Computed values

Q: What does optB88-vdW give for HfTaC<sub>2</sub> in R-3m?
A: The density of states within about 0.4 eV of the Fermi level is 0.261 states/eV per atom.

Task: estimate the revPBE result for the (001) surface of rutile MoO2 in P42/mnm (6.7 Å film) (remark: doubtful: it includes the strain energy of another functional's geometry).
Answer: surface energy 1.2 J/m²